| compound | system | method | remark | Arrhenius activation energy of the defect diffusivity (q = +1, 100–400 °C) [eV] | base-10 logarithm of the diffusivity prefactor D_0 in cm²/s in the +1 charge state, 100–400 °C |
|---|---|---|---|---|---|
| interstitial H in amorphous InGaZnO4 of low density (5.53 g/cm³) | 168-atom sample no. 1 | DD-PBE0 + transition-state theory with r2SCAN prefactors | a learned potential made the glass; the activation energy is too high, to judge by measurements | 1.16 | -1.0 |